| Compound | Symmetry | Case | Theory | Remark | Result |
|---|---|---|---|---|---|
| α-quartz silica | P3221 | boron atom occupying a silicon lattice site adjacent to an oxygen vacancy defect (B_Si–Vac_O), charge +1, C1 symmetry, local vibrational mode: the 3rd highest of 4, in a phonon gap | HSE06 at r2SCAN's lattice | its lab check passed, but had no case like this | wave number within the harmonic approximation 939 cm^-1 |
| otherwise H-passivated (110) surface of Si | - | band of the Si-H stretch of SiH bonded to three Si (2 modes per cell) at the reacting site before the step SiH3* → SiH* + H2(g) (at two bonded surface atoms (Si-SiH3 and Si-H)), 1.3 nm² surface cell | GGA-PBEsol | - | intensity-weighted average harmonic wavenumber 2085 cm^-1 |
| beta-silicon nitride | - | hafnium atom occupying a silicon lattice site adjacent to a magnesium atom occupying a silicon lattice site (Hf_Si–Mg_Si), charge 0, C1 symmetry, local vibrational mode: the 2nd highest of 4, mostly of atoms other than the defect's Mg | PBEsol at r2SCAN's lattice | may lie within the host's longitudinal optical band | wave number within the harmonic approximation 1149 cm^-1 |
| hydroxylated monoclinic HfO2(-111) with terminal and bridging OH densities of 2.3 and 2.3 nm⁻² respectively | - | loss peak (mostly the O-H stretch of hydrogen-bonded OH bonded to two Hf) in the infrared difference spectrum (after less before, reacting groups only, field normal to the surface, 20 cm-1 line width) of the step O-H* + MoO2Cl2 → O-MoO2Cl* + HCl, 1.3 nm² surface cell | r2SCAN+rVV10 | such values missed their lab check in r2SCAN+rVV10; the product may have lower forms | wave number (harmonic) 3110 cm^-1 |
| 4H-silicon carbide | P63mc | phosphorus atom occupying a carbon lattice site adjacent to interstitial oxygen (P_C–O_i), 4H polytype, charge -1, Cs symmetry, local vibrational mode: the only one found about its light atoms, mainly a stretch of Si-O | r²SCAN | the structure may be metastable in r2SCAN | wave number within the harmonic approximation 1022 cm^-1; harmonic frequency ω with the defect oxygen atom labeled as ¹⁸O instead of ¹⁶O 1001 cm^-1; harmonic wavenumber (¹³C in place of ¹²C at a nearby C) 1016 cm-1 |